| Compound | Case | Method | Remark | φBn at the interface where P points from the electrode into the film [eV] | φBn at the interface where P points from the film into the electrode [eV] | Hole barrier height for polarization directed away from the interface [eV] | Depth of the valence-band maximum below the electrode Fermi level (P toward the interface) [eV] |
|---|---|---|---|---|---|---|---|
| short-circuited TiN(111)/Pca2_1-Hf0.5Zr0.5O2(001)/TiN(111) heterostructure with each electrode terminated by its Ti plane | 8 cation planes thick, ordered alloy, rock-salt TiN strained to fit the film, abrupt single-domain model, polarization counted from cubic fluorite, with Mo in place of the metal of the electrode's first plane at its top interface, polarized away from the top interface | RPBE on r2SCAN+rVV10 geometries | the same calculation in HSE06 missed its lab check; the film became distorted at an interface | 1.22 | 0.33 | 2.90 | 3.79 |
| short-circuited Ru(0001)/Hf0.5Zr0.5O2(111)/Ru(0001) capacitor with a polar Pca2_1 film | 6 cation planes thick, ordered alloy, hcp Ru strained to fit the film, abrupt single-domain model, polarization counted from cubic fluorite, with Mg in place of all the outermost cations and 1 O removed for each outermost cation at its top interface, polarized toward the top interface | PBEsol with a finer k-mesh on r2SCAN+rVV10 geometries | the same calculation in HSE06 missed its lab check | 1.46 | 2.00 | 2.47 | 1.94 |